{"compound": "chalcopyrite copper thiogallate", "system": "holes", "method": "HSE06 + SOC", "Seebeck coefficient α for a doping density of 1e+18/cm³ at 900 K [μV/K]": 738, "Seebeck coefficient α for a doping density of 1e+19/cm³ at 900 K [μV/K]": 540, "Seebeck coefficient α for a doping density of 1e+20/cm³ at 900 K [μV/K]": 345, "Seebeck coefficient α for a doping density of 1e+21/cm³ at 900 K [μV/K]": 168}
{"compound": "ordered Mg0.5Zn0.5S", "space_group": "P-4m2", "system": "holes", "method": "r2SCAN + SOC", "Seebeck coefficient α for a doping density of 1e+18/cm³ at 900 K [μV/K]": 792, "Seebeck coefficient α for a doping density of 1e+19/cm³ at 900 K [μV/K]": 594, "Seebeck coefficient α for a doping density of 1e+20/cm³ at 900 K [μV/K]": 397, "Seebeck coefficient α for a doping density of 1e+21/cm³ at 900 K [μV/K]": 206}
{"compound": "Ca3SiO4Br2", "space_group": "P-1", "system": "holes", "method": "r2SCAN + SOC", "Seebeck coefficient α for a doping density of 1e+18/cm³ at 900 K [μV/K]": 786, "Seebeck coefficient α for a doping density of 1e+19/cm³ at 900 K [μV/K]": 588, "Seebeck coefficient α for a doping density of 1e+20/cm³ at 900 K [μV/K]": 390, "Seebeck coefficient α for a doping density of 1e+21/cm³ at 900 K [μV/K]": 196}
{"compound": "Ba2Zn2Sb2O", "space_group": "P63/mmc", "system": "holes", "method": "r2SCAN + SOC", "remark": "The undoped crystal's own electrons and holes change the coefficient by 10 μV/K or more up to 10¹⁹ per cm³ at 900 K, and the second set's often at heavier doping and lower temperature too. Those values hang on the gap, and on giving electrons and holes the same relaxation time. r2SCAN usually makes a gap too narrow. HSE06 gives these bands a gap of 0.85 eV", "Seebeck coefficient α for a doping density of 1e+18/cm³ at 900 K [μV/K]": 147, "Seebeck coefficient α for a doping density of 1e+19/cm³ at 900 K [μV/K]": 308, "Seebeck coefficient α for a doping density of 1e+20/cm³ at 900 K [μV/K]": 161}
{"compound": "ordered Hf0.5Ti0.5S3", "space_group": "Pm", "system": "electron carriers", "method": "r2SCAN + SOC", "remark": "The undoped crystal's own electrons and holes change the coefficient by 10 μV/K or more up to 10¹⁹ per cm³ at 900 K, and the second set's often at heavier doping and lower temperature too. Those values hang on the gap, and on giving electrons and holes the same relaxation time. r2SCAN usually makes a gap too narrow. HSE06 gives these bands a gap of 1.46 eV", "Seebeck coefficient α for a doping density of 1e+18/cm³ at 900 K [μV/K]": -145, "Seebeck coefficient α for a doping density of 1e+19/cm³ at 900 K [μV/K]": -454, "Seebeck coefficient α for a doping density of 1e+20/cm³ at 900 K [μV/K]": -288, "Seebeck coefficient α for a doping density of 1e+21/cm³ at 900 K [μV/K]": -106}
{"compound": "La2Bi4O9", "space_group": "C2", "system": "electron carriers", "method": "HSE06 + SOC", "Seebeck coefficient α for a doping density of 1e+18/cm³ at 900 K [μV/K]": -723, "Seebeck coefficient α for a doping density of 1e+19/cm³ at 900 K [μV/K]": -524, "Seebeck coefficient α for a doping density of 1e+20/cm³ at 900 K [μV/K]": -326, "Seebeck coefficient α for a doping density of 1e+21/cm³ at 900 K [μV/K]": -131}
{"compound": "Ca3Ga2O6", "space_group": "I4/mmm", "system": "holes", "method": "r2SCAN + SOC", "Seebeck coefficient α for a doping density of 1e+18/cm³ at 900 K [μV/K]": 691, "Seebeck coefficient α for a doping density of 1e+19/cm³ at 900 K [μV/K]": 493, "Seebeck coefficient α for a doping density of 1e+20/cm³ at 900 K [μV/K]": 300, "Seebeck coefficient α for a doping density of 1e+21/cm³ at 900 K [μV/K]": 146}
{"compound": "InGaF4", "space_group": "C2/c", "system": "electrons", "method": "r2SCAN + SOC", "Seebeck coefficient α for a doping density of 1e+18/cm³ at 900 K [μV/K]": -576, "Seebeck coefficient α for a doping density of 1e+19/cm³ at 900 K [μV/K]": -380, "Seebeck coefficient α for a doping density of 1e+20/cm³ at 900 K [μV/K]": -202, "Seebeck coefficient α for a doping density of 1e+21/cm³ at 900 K [μV/K]": -112}
{"compound": "CuAu-ordered InGaP2", "space_group": "P-4m2", "system": "electrons", "method": "r2SCAN + SOC", "Seebeck coefficient α for a doping density of 1e+18/cm³ at 900 K [μV/K]": -493, "Seebeck coefficient α for a doping density of 1e+19/cm³ at 900 K [μV/K]": -311, "Seebeck coefficient α for a doping density of 1e+20/cm³ at 900 K [μV/K]": -177}
{"compound": "BaGe6N8", "space_group": "Imm2", "system": "electron carriers", "method": "HSE06 + SOC", "Seebeck coefficient α for a doping density of 1e+18/cm³ at 900 K [μV/K]": -691, "Seebeck coefficient α for a doping density of 1e+19/cm³ at 900 K [μV/K]": -493, "Seebeck coefficient α for a doping density of 1e+20/cm³ at 900 K [μV/K]": -299, "Seebeck coefficient α for a doping density of 1e+21/cm³ at 900 K [μV/K]": -128}
{"compound": "KZn4Sb3O12", "space_group": "R3", "system": "electron carriers", "method": "r2SCAN + SOC", "Seebeck coefficient α for a doping density of 1e+18/cm³ at 900 K [μV/K]": -478, "Seebeck coefficient α for a doping density of 1e+19/cm³ at 900 K [μV/K]": -284, "Seebeck coefficient α for a doping density of 1e+20/cm³ at 900 K [μV/K]": -115}
{"compound": "Ag2CdSnTe4", "space_group": "I-42m", "system": "holes", "method": "HSE06 + SOC", "Seebeck coefficient α for a doping density of 1e+18/cm³ at 900 K [μV/K]": -51, "Seebeck coefficient α for a doping density of 1e+19/cm³ at 900 K [μV/K]": 332, "Seebeck coefficient α for a doping density of 1e+20/cm³ at 900 K [μV/K]": 215, "Seebeck coefficient α for a doping density of 1e+21/cm³ at 900 K [μV/K]": 87}
{"compound": "Ce(SO4)2·4H2O", "space_group": "Fddd", "system": "holes", "method": "HSE06 + SOC", "remark": "The holes are so heavy that they may hop rather than move in bands, which the calculation assumes", "Seebeck coefficient α for a doping density of 1e+18/cm³ at 900 K [μV/K]": 868, "Seebeck coefficient α for a doping density of 1e+19/cm³ at 900 K [μV/K]": 669, "Seebeck coefficient α for a doping density of 1e+20/cm³ at 900 K [μV/K]": 471, "Seebeck coefficient α for a doping density of 1e+21/cm³ at 900 K [μV/K]": 274}
{"compound": "Cs2PdSb2", "space_group": "Cmcm", "system": "electrons", "method": "HSE06 + SOC", "Seebeck coefficient α for a doping density of 1e+18/cm³ at 900 K [μV/K]": -679, "Seebeck coefficient α for a doping density of 1e+19/cm³ at 900 K [μV/K]": -523, "Seebeck coefficient α for a doping density of 1e+20/cm³ at 900 K [μV/K]": -326, "Seebeck coefficient α for a doping density of 1e+21/cm³ at 900 K [μV/K]": -139}
{"compound": "PrP5", "space_group": "P21/m", "system": "electrons", "method": "r2SCAN + SOC", "remark": "The undoped crystal's own electrons and holes change the coefficient by 10 μV/K or more up to 10¹⁸ per cm³ at 300 K, up to 10¹⁹ at 600 K and up to 10²⁰ at 900 K, and the second set's often at heavier doping and lower temperature too. Those values hang on the gap, and on giving electrons and holes the same relaxation time. r2SCAN usually makes a gap too narrow. In the DFT code and without spin-orbit coupling, HSE06 gives these bands a gap of 0.53 eV", "Seebeck coefficient α for a doping density of 1e+18/cm³ at 900 K [μV/K]": -54, "Seebeck coefficient α for a doping density of 1e+19/cm³ at 900 K [μV/K]": -80, "Seebeck coefficient α for a doping density of 1e+20/cm³ at 900 K [μV/K]": -154}
{"compound": "rock salt lutetium monobismuthide", "system": "holes", "method": "HSE06 + SOC", "Seebeck coefficient α for a doping density of 1e+18/cm³ at 900 K [μV/K]": -19, "Seebeck coefficient α for a doping density of 1e+19/cm³ at 900 K [μV/K]": -19, "Seebeck coefficient α for a doping density of 1e+20/cm³ at 900 K [μV/K]": -18, "Seebeck coefficient α for a doping density of 1e+21/cm³ at 900 K [μV/K]": -2}
{"compound": "Ge2OF2", "space_group": "C2/m", "system": "electron carriers", "method": "r2SCAN + SOC", "Seebeck coefficient α for a doping density of 1e+18/cm³ at 900 K [μV/K]": -778, "Seebeck coefficient α for a doping density of 1e+19/cm³ at 900 K [μV/K]": -580, "Seebeck coefficient α for a doping density of 1e+20/cm³ at 900 K [μV/K]": -382, "Seebeck coefficient α for a doping density of 1e+21/cm³ at 900 K [μV/K]": -190}
{"compound": "BaSrMgSi2O7", "space_group": "P21", "system": "electron carriers", "method": "r2SCAN + SOC", "Seebeck coefficient α for a doping density of 1e+18/cm³ at 900 K [μV/K]": -539, "Seebeck coefficient α for a doping density of 1e+19/cm³ at 900 K [μV/K]": -342, "Seebeck coefficient α for a doping density of 1e+20/cm³ at 900 K [μV/K]": -160}
{"compound": "Ba3CaPdO6", "space_group": "R-3c", "system": "electron carriers", "method": "HSE06 + SOC", "remark": "The electrons are so heavy that they may hop rather than move in bands, which the calculation assumes", "Seebeck coefficient α for a doping density of 1e+18/cm³ at 900 K [μV/K]": -834, "Seebeck coefficient α for a doping density of 1e+19/cm³ at 900 K [μV/K]": -635, "Seebeck coefficient α for a doping density of 1e+20/cm³ at 900 K [μV/K]": -436, "Seebeck coefficient α for a doping density of 1e+21/cm³ at 900 K [μV/K]": -236}
{"compound": "lanthanum yttriate (LaYO3)", "space_group": "Ibca", "system": "holes", "method": "HSE06 + SOC", "remark": "The holes are so heavy that they may hop rather than move in bands, which the calculation assumes", "Seebeck coefficient α for a doping density of 1e+18/cm³ at 900 K [μV/K]": 845, "Seebeck coefficient α for a doping density of 1e+19/cm³ at 900 K [μV/K]": 647, "Seebeck coefficient α for a doping density of 1e+20/cm³ at 900 K [μV/K]": 449, "Seebeck coefficient α for a doping density of 1e+21/cm³ at 900 K [μV/K]": 252}
{"compound": "Ge2ON2", "space_group": "Cmc21", "system": "electron carriers", "method": "r2SCAN + SOC", "Seebeck coefficient α for a doping density of 1e+18/cm³ at 900 K [μV/K]": -493, "Seebeck coefficient α for a doping density of 1e+19/cm³ at 900 K [μV/K]": -297, "Seebeck coefficient α for a doping density of 1e+20/cm³ at 900 K [μV/K]": -125}
{"compound": "TeO3", "space_group": "R-3c", "system": "electrons", "method": "r2SCAN + SOC", "Seebeck coefficient α for a doping density of 1e+18/cm³ at 900 K [μV/K]": -564, "Seebeck coefficient α for a doping density of 1e+19/cm³ at 900 K [μV/K]": -367, "Seebeck coefficient α for a doping density of 1e+20/cm³ at 900 K [μV/K]": -183, "Seebeck coefficient α for a doping density of 1e+21/cm³ at 900 K [μV/K]": -64}
{"compound": "C8H4N4O2Pb", "space_group": "C2221", "system": "holes", "method": "r2SCAN + SOC", "Seebeck coefficient α for a doping density of 1e+18/cm³ at 900 K [μV/K]": 778, "Seebeck coefficient α for a doping density of 1e+19/cm³ at 900 K [μV/K]": 580, "Seebeck coefficient α for a doping density of 1e+20/cm³ at 900 K [μV/K]": 381, "Seebeck coefficient α for a doping density of 1e+21/cm³ at 900 K [μV/K]": 179}
{"compound": "Cu3VO4", "space_group": "I-42m", "system": "electrons", "method": "r2SCAN + SOC", "remark": "The undoped crystal's own electrons and holes change the coefficient by 10 μV/K or more up to 10¹⁹ per cm³ at 600 K and up to 10¹⁹ at 900 K, and the second set's often at heavier doping and lower temperature too. Those values hang on the gap, and on giving electrons and holes the same relaxation time. r2SCAN usually makes a gap too narrow. HSE06 gives these bands a gap of 1.79 eV", "Seebeck coefficient α for a doping density of 1e+18/cm³ at 900 K [μV/K]": -211, "Seebeck coefficient α for a doping density of 1e+19/cm³ at 900 K [μV/K]": -218, "Seebeck coefficient α for a doping density of 1e+20/cm³ at 900 K [μV/K]": -184, "Seebeck coefficient α for a doping density of 1e+21/cm³ at 900 K [μV/K]": -83}
{"compound": "HoCuPb", "space_group": "P63mc", "system": "electrons", "method": "r2SCAN + SOC", "remark": "The undoped crystal's own electrons and holes change the coefficient by 10 μV/K or more up to 10²¹ per cm³ at 300 K, up to 10²¹ at 600 K and up to 10²¹ at 900 K, and the second set's often at heavier doping and lower temperature too. Those values hang on the overlap, and on giving electrons and holes the same relaxation time. r2SCAN can close a real gap. In the DFT code and without spin-orbit coupling, HSE06 gives these bands no gap", "Seebeck coefficient α for a doping density of 1e+18/cm³ at 900 K [μV/K]": -34, "Seebeck coefficient α for a doping density of 1e+19/cm³ at 900 K [μV/K]": -34, "Seebeck coefficient α for a doping density of 1e+20/cm³ at 900 K [μV/K]": -35, "Seebeck coefficient α for a doping density of 1e+21/cm³ at 900 K [μV/K]": -40}
{"compound": "rhombohedral tetraaluminium tricarbide", "system": "electron carriers", "method": "HSE06 + SOC", "Seebeck coefficient α for a doping density of 1e+18/cm³ at 900 K [μV/K]": -665, "Seebeck coefficient α for a doping density of 1e+19/cm³ at 900 K [μV/K]": -467, "Seebeck coefficient α for a doping density of 1e+20/cm³ at 900 K [μV/K]": -273, "Seebeck coefficient α for a doping density of 1e+21/cm³ at 900 K [μV/K]": -94}
{"compound": "Ba2NBr", "space_group": "R-3m", "system": "holes", "method": "r2SCAN + SOC", "remark": "The undoped crystal's own electrons and holes change the coefficient by 10 μV/K or more up to 10¹⁸ per cm³ at 900 K, and the second set's often at heavier doping and lower temperature too. Those values hang on the gap, and on giving electrons and holes the same relaxation time. r2SCAN usually makes a gap too narrow. HSE06 gives these bands a gap of 1.90 eV", "Seebeck coefficient α for a doping density of 1e+18/cm³ at 900 K [μV/K]": 494, "Seebeck coefficient α for a doping density of 1e+19/cm³ at 900 K [μV/K]": 613, "Seebeck coefficient α for a doping density of 1e+20/cm³ at 900 K [μV/K]": 419, "Seebeck coefficient α for a doping density of 1e+21/cm³ at 900 K [μV/K]": 224}
{"compound": "Pt5AlP", "space_group": "P4/mmm", "system": "electron carriers", "method": "HSE06 + SOC", "Seebeck coefficient α for a doping density of 1e+18/cm³ at 900 K [μV/K]": 1, "Seebeck coefficient α for a doping density of 1e+19/cm³ at 900 K [μV/K]": 1, "Seebeck coefficient α for a doping density of 1e+20/cm³ at 900 K [μV/K]": 0, "Seebeck coefficient α for a doping density of 1e+21/cm³ at 900 K [μV/K]": -11}
{"compound": "Zn4B6O13", "space_group": "I-43m", "system": "electron carriers", "method": "HSE06 + SOC", "Seebeck coefficient α for a doping density of 1e+18/cm³ at 900 K [μV/K]": -583, "Seebeck coefficient α for a doping density of 1e+19/cm³ at 900 K [μV/K]": -386, "Seebeck coefficient α for a doping density of 1e+20/cm³ at 900 K [μV/K]": -197, "Seebeck coefficient α for a doping density of 1e+21/cm³ at 900 K [μV/K]": -58}
{"compound": "CuC3N3H4Br", "space_group": "P-1", "system": "electron carriers", "method": "r2SCAN + SOC", "Seebeck coefficient α for a doping density of 1e+18/cm³ at 900 K [μV/K]": -797, "Seebeck coefficient α for a doping density of 1e+19/cm³ at 900 K [μV/K]": -599, "Seebeck coefficient α for a doping density of 1e+20/cm³ at 900 K [μV/K]": -400, "Seebeck coefficient α for a doping density of 1e+21/cm³ at 900 K [μV/K]": -200}
{"compound": "Heusler Ru2VGa", "system": "holes", "method": "r2SCAN + SOC", "remark": "The undoped crystal's own electrons and holes change the coefficient by 10 μV/K or more up to 10²¹ per cm³ at 300 K, up to 10²¹ at 600 K and up to 10²¹ at 900 K, and the second set's often at heavier doping and lower temperature too. Those values hang on the overlap, and on giving electrons and holes the same relaxation time. HSE06 gives these bands no gap", "Seebeck coefficient α for a doping density of 1e+18/cm³ at 900 K [μV/K]": 5, "Seebeck coefficient α for a doping density of 1e+19/cm³ at 900 K [μV/K]": 5, "Seebeck coefficient α for a doping density of 1e+20/cm³ at 900 K [μV/K]": 6, "Seebeck coefficient α for a doping density of 1e+21/cm³ at 900 K [μV/K]": 17}
{"compound": "Sr3MgPtO6", "space_group": "R-3c", "system": "electron carriers", "method": "HSE06 + SOC", "remark": "The electrons are so heavy that they may hop rather than move in bands, which the calculation assumes", "Seebeck coefficient α for a doping density of 1e+18/cm³ at 900 K [μV/K]": -878, "Seebeck coefficient α for a doping density of 1e+19/cm³ at 900 K [μV/K]": -679, "Seebeck coefficient α for a doping density of 1e+20/cm³ at 900 K [μV/K]": -481, "Seebeck coefficient α for a doping density of 1e+21/cm³ at 900 K [μV/K]": -282}